1. CaLaO₄B in Pnma, #62: r2SCAN vibrational frequency with the highest IR intensity 1189 cm^-1, integrated molar absorption coefficient of the strongest IR band 1100 km/mol, combined IR intensity of all vibrational modes 5627 km/mol, highest polar LO phonon frequency 1323 cm^-1
2. AgS₂O₆F₂ in P2₁/c, #14: r2SCAN and HSE06 vibrational frequency with the highest IR intensity 1136 cm^-1, integrated molar absorption coefficient of the strongest IR band 1732 km/mol, combined IR intensity of all vibrational modes 7663 km/mol, highest polar LO phonon frequency 1347 cm^-1
3. ScCuSrSe₂S in Cmcm, #63: r2SCAN vibrational frequency with the highest IR intensity 168 cm^-1, integrated molar absorption coefficient of the strongest IR band 689 km/mol, combined IR intensity of all vibrational modes 2361 km/mol, highest polar LO phonon frequency 309 cm^-1
4. ZrCr₂O₈ in Pmn2₁, #31: r2SCAN vibrational frequency with the highest IR intensity 816 cm^-1, integrated molar absorption coefficient of the strongest IR band 3405 km/mol, combined IR intensity of all vibrational modes 16568 km/mol, highest polar LO phonon frequency 1090 cm^-1
5. AgC₃N₂H₆S in P-1, #2: r2SCAN+rVV10 and r2SCAN vibrational frequency with the highest IR intensity 2131 cm^-1, integrated molar absorption coefficient of the strongest IR band 904 km/mol, combined IR intensity of all vibrational modes 2289 km/mol, highest polar LO phonon frequency 3497 cm^-1
6. In₅AgSe₄S₄ in P-42m, #111: r2SCAN+rVV10 and r2SCAN vibrational frequency with the highest IR intensity 252 cm^-1, integrated molar absorption coefficient of the strongest IR band 1145 km/mol, combined IR intensity of all vibrational modes 3462 km/mol, highest polar LO phonon frequency 325 cm^-1
7. GaMnBaF₇ in C2/c, #15: r2SCAN+U and HSE06 vibrational frequency with the highest IR intensity 516 cm^-1, integrated molar absorption coefficient of the strongest IR band 192 km/mol, combined IR intensity of all vibrational modes 2345 km/mol, highest polar LO phonon frequency 567 cm^-1
8. AlInP₂S₈ in P222, #16: r2SCAN+rVV10 and r2SCAN vibrational frequency with the highest IR intensity 450 cm^-1, integrated molar absorption coefficient of the strongest IR band 1480 km/mol, combined IR intensity of all vibrational modes 3585 km/mol, highest polar LO phonon frequency 599 cm^-1
9. CrP2O8 in C2/c: r2SCAN+U and HSE06 vibrational frequency with the highest IR intensity 990 cm^-1, integrated molar absorption coefficient of the strongest IR band 3880 km/mol, combined IR intensity of all vibrational modes 15466 km/mol, highest polar LO phonon frequency 1269 cm^-1
10. Ca4Ta6O19 in I23: r2SCAN vibrational frequency with the highest IR intensity 268 cm^-1, integrated molar absorption coefficient of the strongest IR band 7352 km/mol, combined IR intensity of all vibrational modes 37506 km/mol, highest polar LO phonon frequency 818 cm^-1
11. BaB2S4 in Cc: r2SCAN vibrational frequency with the highest IR intensity 875 cm^-1, integrated molar absorption coefficient of the strongest IR band 472 km/mol, combined IR intensity of all vibrational modes 2513 km/mol, highest polar LO phonon frequency 916 cm^-1
12. WMoS4 in P-6m2: r2SCAN+rVV10 and r2SCAN vibrational frequency with the highest IR intensity 384 cm^-1, integrated molar absorption coefficient of the strongest IR band 38.8 km/mol, combined IR intensity of all vibrational modes 54.3 km/mol, highest polar LO phonon frequency 473 cm^-1
13. MoMn₂CaBa₄O₁₂ in R3m, #160: r2SCAN+U and HSE06 vibrational frequency with the highest IR intensity 726 cm^-1, integrated molar absorption coefficient of the strongest IR band 2580 km/mol, combined IR intensity of all vibrational modes 16640 km/mol, highest polar LO phonon frequency 870 cm^-1
14. Al₃InN₄ in Cm, #8: r2SCAN vibrational frequency with the highest IR intensity 584 cm^-1, integrated molar absorption coefficient of the strongest IR band 1355 km/mol, combined IR intensity of all vibrational modes 8216 km/mol, highest polar LO phonon frequency 851 cm^-1
15. NiMgF₄ in I4₁md, #109: r2SCAN+U and HSE06 vibrational frequency with the highest IR intensity 457 cm^-1, integrated molar absorption coefficient of the strongest IR band 617 km/mol, combined IR intensity of all vibrational modes 1458 km/mol, highest polar LO phonon frequency 590 cm^-1
16. W₂ZnMgN₄ in P-3m1, #164: r2SCAN vibrational frequency with the highest IR intensity 563 cm^-1, integrated molar absorption coefficient of the strongest IR band 1636 km/mol, combined IR intensity of all vibrational modes 4992 km/mol, highest polar LO phonon frequency 803 cm^-1
17. SrCaO2 in R-3m: r2SCAN vibrational frequency with the highest IR intensity 242 cm^-1, integrated molar absorption coefficient of the strongest IR band 1767 km/mol, combined IR intensity of all vibrational modes 2660 km/mol, highest polar LO phonon frequency 520 cm^-1
18. BaSi₇P₁₀ in P1, #1: r2SCAN vibrational frequency with the highest IR intensity 503 cm^-1, integrated molar absorption coefficient of the strongest IR band 1029 km/mol, combined IR intensity of all vibrational modes 7073 km/mol, highest polar LO phonon frequency 535 cm^-1
19. Nb₂Li₁₆ON₈ in R-3, #148: r2SCAN vibrational frequency with the highest IR intensity 691 cm^-1, integrated molar absorption coefficient of the strongest IR band 4431 km/mol, combined IR intensity of all vibrational modes 17916 km/mol, highest polar LO phonon frequency 815 cm^-1
20. NaZn(SO4)F in C2/c: r2SCAN vibrational frequency with the highest IR intensity 1099 cm^-1, integrated molar absorption coefficient of the strongest IR band 934 km/mol, combined IR intensity of all vibrational modes 3836 km/mol, highest polar LO phonon frequency 1193 cm^-1
21. La₃NS₃ in Pnma, #62: r2SCAN vibrational frequency with the highest IR intensity 185 cm^-1, integrated molar absorption coefficient of the strongest IR band 1057 km/mol, combined IR intensity of all vibrational modes 6136 km/mol, highest polar LO phonon frequency 513 cm^-1
22. AsSF in P21/m: r2SCAN+rVV10 and r2SCAN vibrational frequency with the highest IR intensity 521 cm^-1, integrated molar absorption coefficient of the strongest IR band 312 km/mol, combined IR intensity of all vibrational modes 735 km/mol, highest polar LO phonon frequency 596 cm^-1
23. RuTmBa₂O₆ in Fm-3m, #225: r2SCAN and HSE06 vibrational frequency with the highest IR intensity 535 cm^-1, integrated molar absorption coefficient of the strongest IR band 6415 km/mol, combined IR intensity of all vibrational modes 12591 km/mol, highest polar LO phonon frequency 716 cm^-1
24. ReCs₃O₅ in Cmcm, #63: r2SCAN vibrational frequency with the highest IR intensity 642 cm^-1, integrated molar absorption coefficient of the strongest IR band 1550 km/mol, combined IR intensity of all vibrational modes 4737 km/mol, highest polar LO phonon frequency 877 cm^-1